DFT results

Measurements on Au (fcc (A1), Fm-3m) find a work function of 4.9 eV.
Q: What does r²SCAN give for Au(331) surface [Fm-3m]?
A: The work function is 4.98 eV.

Task: estimate the r²SCAN result for AuC4Rh5 [P3].
Answer: calculated density 9.95 g/cm³, ΔE vs. competing phases 76 meV per atom, cohesive energy 6.03 eV atom⁻¹ and D(E_F) 0.77 per eV per atom

Task: estimate the r2SCAN+rVV10 result for IrO4Sn [Pmma].
Answer: calculated VBM–CBM gap 0.00 eV

Task: estimate the r²SCAN result for Zn2In2NbN5 [Pna21].
Answer: ΔH_f -0.39 eV atom⁻¹

Task: estimate the r2SCAN+U result for ilmenite-type MnNiO3.
Answer: bulk modulus 206 GPa

Task: estimate the r²SCAN result for GeO4Tc [I41md].
Answer: calculated density 6.34 g/cm³, ΔE vs. competing phases 29 meV per atom and cohesive energy 5.30 eV atom⁻¹

Q: What does diffusion Monte Carlo on cohesion (with LDA's fixed nodes, against r2SCAN+rVV10) give for B6S [R-3m]?
A: The DMC correction to the cohesive energy is -0.26 eV atom⁻¹.

Task: estimate the rev-vdW-DF2 result for PtSe4W [P312].
Answer: mean atomic volume 21.2 Å³ per atom